Computed values

gaseous WH2F2⁻ (anion of: difluorodihydridotungsten) was studied in ωB97M-V//ωB97X-D3(BJ) (remark: a ground state's spin is unsure), where its spin multiplicity of the ground state equals 4.